Calculated properties

crystal  space group  theory  result
RaSeS2  #113  r2SCAN+rVV10 shifted to the HSE06 gap  index of refraction at 589 nm for light polarized perpendicular to the c-axis 2.64; refractive index n in the crystallographic c direction at λ = 589 nm 2.54
Ag2PbGeS4  Ama2  r2SCAN shifted to the HSE06 gap  refractive index along the a axis at 589 nm 3.03; n_b(589 nm) 2.95; refractive index n in the crystallographic c direction at λ = 589 nm 2.99
SrLa2Ta2N6  #139  r2SCAN shifted to the HSE06 gap  index of refraction at 589 nm for light polarized perpendicular to the c-axis 3.16; refractive index n in the crystallographic c direction at λ = 589 nm 3.07
C9H14N4O4  P21  r2SCAN+rVV10 shifted to the HSE06 gap  n_b(589 nm) 1.55; refractive index at 589 nm for light polarized nearly perpendicular to the ab plane 1.72; principal refractive index at 589 nm (9° from a) 1.86
Cu3FeCmTi3O12  R-3  r2SCAN+U shifted to the HSE06 gap  index of refraction at 589 nm for light polarized perpendicular to the c-axis 2.55; refractive index n in the crystallographic c direction at λ = 589 nm 2.53
CsUO3Br  P21/m  r2SCAN+rVV10 shifted to the HSE06 gap  principal refractive index at 589 nm (23° from a) 1.89; principal refractive index at 589 nm (axis inclined 38° to c) 1.91; n_b(589 nm) 2.00
Mn3CrP6Te2O24  #1  r2SCAN+U shifted to the HSE06 gap  refractive index for 589 nm light polarised at an angle of 35° to the b-axis 1.76; principal refractive index at 589 nm (42° from a) 1.79; principal refractive index at 589 nm (axis inclined 56° to c) 1.87
Sr2P2TeO9  #2  r2SCAN shifted to the HSE06 gap  principal refractive index at 589 nm (22° from a) 1.73; refractive index for 589 nm light polarised at an angle of 53° to the b-axis 1.80; principal refractive index at 589 nm (axis inclined 36° to c) 1.82
KNpVO6  #5  r2SCAN shifted to the HSE06 gap  principal refractive index at 589 nm (axis inclined 26° to c) 1.71; principal refractive index at 589 nm (33° from a) 1.90; n_b(589 nm) 1.91
NaYAt4  P2/m  r2SCAN+rVV10 shifted to the HSE06 gap  principal refractive index at 589 nm (axis inclined 42° to c) 2.25; n_b(589 nm) 2.30; principal refractive index at 589 nm (42° from a) 2.33
BaSrLaWO6  #2  r2SCAN+U shifted to the HSE06 gap  principal refractive index at 589 nm (axis inclined 8° to c) 1.92; principal refractive index at 589 nm (41° from a) 2.05; refractive index for 589 nm light polarised at an angle of 42° to the b-axis 2.08
Na2InAlTe4  #82  r2SCAN+rVV10 shifted to the HSE06 gap  index of refraction at 589 nm for light polarized perpendicular to the c-axis 2.68; refractive index n in the crystallographic c direction at λ = 589 nm 2.62
InSbO4  P21/c  r2SCAN shifted to the HSE06 gap  principal refractive index at 589 nm (axis inclined 32° to c) 1.97; n_b(589 nm) 1.98; principal refractive index at 589 nm (53° from a) 2.04
Rb2PbO2  P-1  r2SCAN+rVV10 shifted to the HSE06 gap  refractive index for 589 nm light polarised at an angle of 34° to the b-axis 2.01; principal refractive index at 589 nm (axis inclined 50° to c) 2.03; principal refractive index at 589 nm (28° from a) 2.10
CsSnI3  Pnma  r2SCAN shifted to the HSE06 gap + spin-orbit coupling  refractive index along the a axis at 589 nm 3.26; n_b(589 nm) 3.11; refractive index n in the crystallographic c direction at λ = 589 nm 3.08
Cs3BSe3O12  #14  r2SCAN shifted to the HSE06 gap  principal refractive index at 589 nm (25° from a) 1.63; n_b(589 nm) 1.64; principal refractive index at 589 nm (axis inclined 13° to c) 1.65
Sr2InIO6  #12  r2SCAN shifted to the HSE06 gap  refractive index at 589 nm for light polarized nearly perpendicular to the ab plane 2.51; principal refractive index at 589 nm (4° from a) 2.54; n_b(589 nm) 2.55
K4Y3ScSe8  #166  r2SCAN+rVV10 shifted to the HSE06 gap  index of refraction at 589 nm for light polarized perpendicular to the c-axis 2.52; refractive index n in the crystallographic c direction at λ = 589 nm 2.33
Rb2WF6  P-3m1  r2SCAN+U shifted to the HSE06 gap  index of refraction at 589 nm for light polarized perpendicular to the c-axis 1.58; refractive index n in the crystallographic c direction at λ = 589 nm 1.55
RbAg2VCl8  P-1  r2SCAN+rVV10 shifted to the HSE06 gap  refractive index for 589 nm light polarised at an angle of 28° to the b-axis 0.83; principal refractive index at 589 nm (33° from a) 1.99; principal refractive index at 589 nm (axis inclined 54° to c) 2.38
Ta(PO4)2  #62  r2SCAN shifted to the HSE06 gap  refractive index along the a axis at 589 nm 1.49; n_b(589 nm) 0.60; refractive index n in the crystallographic c direction at λ = 589 nm 1.71
Tl2InPaS4  #10  r2SCAN+rVV10 shifted to the HSE06 gap  refractive index at 589 nm for light polarized nearly perpendicular to the ab plane 3.06; n_b(589 nm) 3.19; principal refractive index at 589 nm (5° from a) 3.68
Ag2Ta2(P2O7)3  #176  r2SCAN shifted to the HSE06 gap  index of refraction at 589 nm for light polarized perpendicular to the c-axis 1.74; refractive index n in the crystallographic c direction at λ = 589 nm 1.70
Dy6TeO12  #148  r2SCAN shifted to the HSE06 gap  index of refraction at 589 nm for light polarized perpendicular to the c-axis 1.96; refractive index n in the crystallographic c direction at λ = 589 nm 1.94